Crystal; Space group; System; Functional; Remark; Result
Ga2Al4P3As3; P-4m2; -; DFT-r2SCAN; -; "min. optical phonon freq. at Γ (imag. as negative) 68.33 1/cm; mean phonon thermal conductivity κph at a temperature of 300 K 37.75 W m⁻¹ K⁻¹; κph(300 K) perpendicular to the c axis 44.96 W m⁻¹ K⁻¹; lattice thermal conductivity κL along c at 300 K 23.31 W m⁻¹ K⁻¹; isotropic average of the lattice thermal conductivity tensor at 300 K in the absence of isotopic disorder 38.31 W m⁻¹ K⁻¹"
Co3RuGeSi3; R3; -; mBEEF; doubtful: it includes the strain energy of another functional's geometry; heat of formation -0.46 eV atom⁻¹
Mg2Y3Sc; P4/mmm; uniaxial ε_[100] = +3%, ε⊥ = 0; DFT-HSE06; -; calculated band gap 0.00 eV
α-SrSiO3; C2/c; +3.6% biaxial strain in the (001) plane; evGW@r2SCAN; -; calculated band gap 7.66 eV
V2WMoSi4; Pmm2; -; AM05; -; DOS near EF (about ±0.2 eV) 0.696 states/eV per atom
CaCu2Si2N; Fmmm; -; HSE12; -; calculated band gap 0.00 eV
Li2TlAsCl6; R-3; -; DFT-PBEsol; -; atomic volume 25.9 Å³/atom
CaSiTeO6; P-6c2; uniaxial ε_[0001] = +4.5%, ε⊥ = 0; DFT-r2SCAN; without LO-TO splitting; highest-frequency Γ mode without LO–TO splitting 816 1/cm
BaMgO2; P4/nmm; -; DFT (LDA); -; average electron effective mass 0.47 m_0
TiAl3-type TaNi3; -; (100)-plane biaxial strain: +2.4%; PET-OMat-S (machine-learned potential); without LO-TO splitting; highest-frequency Γ mode without LO–TO splitting 241 1/cm
half-Heusler MgPtSb; -; (110)-plane biaxial strain: +0.5%; DFT-HSE06; -; atomic volume 20.7 Å³/atom
Ti2WNi; Fm-3m; -; DFT-HSE06; -; heat of formation -0.10 eV atom⁻¹